First-principles data

orthorhombic Au6Y5Ca [Cmmm, orthorhombic] / DFT-r2SCAN / CIE 1976 lightness: 70 / CIE 1976 a* coordinate: 9 / CIELAB yellow-blue coordinate b*: 15 / chroma (C*_ab): 18